Calculated properties

Crystal; Symmetry; System; Theory; Remark; Result
sphalerite-type CdSe; -; P atom occupying a Se lattice site, 1 in every 16 substituted; DFT (LDA); -; substitution energy 1.9 eV
HfTi5N6; #10; Pb atom occupying a Ti lattice site (site 3 of 3), x_Pb = 20%; DFT-PBEsol; -; "lattice constant a 5.633 Å; lattice constant b 3.052 Å; lattice constant c 7.634 Å; mean distance from the doped site to its 6 nearest neighbours 2.445 Å; change in volume per atom 12.94 %"
D0a NbNi3; -; -; DFT-PBEsol; -; density of states within about 0.2 eV of the Fermi level 0.649 states/eV per atom
Ca3AgAu2PSb2; #6; -; AM05; doubtful: it includes the strain energy of another functional's geometry; energy of formation -0.8 eV/atom